Simulation summary

zirconium cobalt phosphide ZrCo$_2$P$_2$ in P-3m1
functional: DFT (PBEsol)
min. optical phonon freq. at Γ (imag. as negative): 174.1 cm^-1